Calculations on the gas-phase ion-pair formation e⁻ + PtCl2(tmeda) → PtCl(tmeda)⁺ + Cl⁻ + e⁻ (tmeda: tetramethylethylenediamine) with B2GP-PLYP-D3(BJ)//ωB97X-D3(BJ) (remark: not checked against measurements) yield a reaction threshold energy from thermochemistry at 0 K of 6.38 eV.

With PBE0-D3(BJ)//ωB97X-D3(BJ), we obtain for the gas-phase dissociative ionization e⁻ + Cr(CO)5(SMe2) → Cr(CO)5⁺ + Me2S + 2 e⁻ (remark: not checked against measurements; the double hybrid and the other functionals disagree; a ground state's spin is unsure) a reaction threshold energy from thermochemistry at 0 K of 9.45 eV.